First-principles data

Within r2SCAN meta-GGA, Y2ZnInAl [P21/m] is found to have a bulk modulus of 66 GPa.
Within r2SCAN meta-GGA, trigonal ZnGa4Al7 [P-3m1] is found to have a bulk modulus of 80 GPa.
BiScO3 [Pnma] was studied in r2SCAN meta-GGA, where its bulk modulus equals 160 GPa.
La4Ni3Pd [Pmm2] was studied in r2SCAN meta-GGA, where its bulk modulus equals 61 GPa.
BaVN2 [Cmce] was studied in r2SCAN meta-GGA, where its bulk modulus equals 94 GPa.
orthorhombic Mg2CoB6 [Pbam] was studied in r2SCAN meta-GGA, where its bulk modulus equals 189 GPa.
Within r2SCAN meta-GGA, hexagonal NdAuGe [P63mc] is found to have a bulk modulus of 92 GPa.
Within r2SCAN meta-GGA, cubic Fe3Ir [Fm-3m] is found to have a bulk modulus of 222 GPa.
tetragonal LaCuTa2O7Cl [P4/mmm] was studied in r2SCAN meta-GGA, where its bulk modulus equals 165 GPa.
Within r2SCAN meta-GGA, tetragonal Sr2CuInO3S [P4/nmm] is found to have a bulk modulus of 93 GPa.
ZrCoNi [Imma] was studied in r2SCAN meta-GGA, where its bulk modulus equals 165 GPa.
Within r2SCAN meta-GGA, Sc8P3S4 [C2/m] is found to have a bulk modulus of 97 GPa.
YNiCuSn [F-43m] was studied in r2SCAN meta-GGA, where its bulk modulus equals 110 GPa.
hexagonal Zr6RuAs2 [P-62m] was studied in r2SCAN meta-GGA, where its bulk modulus equals 130 GPa.
rhombohedral Co3Al3Si [R-3m] was studied in r2SCAN meta-GGA, where its bulk modulus equals 173 GPa.
rhombohedral Mn2CrGeSe6 [R3] was studied in r2SCAN meta-GGA, where its bulk modulus equals 69 GPa.
trigonal BiNiV2O8 [P-3m1] was studied in r2SCAN+U, where its bulk modulus equals 101 GPa.
Sr5InGa4 [P4/mmm] was studied in r2SCAN meta-GGA, where its bulk modulus equals 29 GPa.
monoclinic (H3O)Al(H5O2)F5·2H2O [Pc] was studied in r2SCAN+rVV10, where its bulk modulus equals 36 GPa.
rhombohedral Mn3PS8 [R-3m] was studied in r2SCAN+rVV10, where its bulk modulus equals 42 GPa.
orthorhombic K2P2S6 [Immm] was studied in r2SCAN+rVV10, where its bulk modulus equals 17 GPa.
Within r2SCAN meta-GGA, orthorhombic Ca5Zn2Sn5 [Immm] is found to have a bulk modulus of 46 GPa.
triclinic Pb3Fe2F12 [P-1] was studied in r2SCAN+U, where its bulk modulus equals 42 GPa.
hexagonal Y2Mn12P7 [P-6] was studied in r2SCAN meta-GGA, where its bulk modulus equals 88 GPa.